Calculated properties

GaLiSSe(100) surface [Pmn2$_1$], film 9.7 angstroms in thickness; BLYP; conduction band minimum below the vacuum level 3.61 eV
Al$_2$PtTa [Pmc2$_1$]; PET-MAD-S 1.6 (machine-learned potential); E$_{form}$ -0.48 eV/atom
ordered HfSSe$_{0.5}$Te$_{0.5}$ [Pm]; rev-vdW-DF2; cell volume per atom 24.9 A^3/atom
ordered AlP$_{0.5}$Sb$_{0.5}$(11-20) surface [R3m], film 18.5 angstroms in thickness; DFT-HSE06; theoretical direct gap E$_g$,dir 1.421 eV